First-principles data

Ba3La [Pmm2, orthorhombic] by DFT-PBEsol → E_form 0.15 eV per atom
GaBrI2 [P-1, triclinic], at 2 GPa by r²SCANh → computed lowest direct bandgap 2.867 eV
Sn2GeSi9 [P3m1, trigonal], -1.2% uniaxial strain along [0001] by r²SCAN-L → computed band gap E_g 0.00 eV
GaB2P2Sb [P3m1] by SevenNet-l3i5 (machine-learned potential) → volume per atom 16.4 Å^3/atom